Q: What does PET-OMat-S (machine-learned potential) give for RbNaTeCl6 [P312] (-1.2% uniaxial strain along [1-100])?
A: The average volume per atom is 35.0 A^3/atom.